Calculated properties

GaAs, Te atom occupying an As lattice site complexed with an O atom occupying an As lattice site (Te_As–O_As), charge +1, spin 1/2, about C1 symmetry, nucleus: As with 4 Ga at 2.42 to 2.46 Å, 2.46 Å from the atom with the most spin
functional: DD-PBE0 on HSE06 geometries
remark: this charge is never the stable one
CQ(⁷⁵As): -18.9 MHz
Voronoi spin population of the atom: 0.051 electrons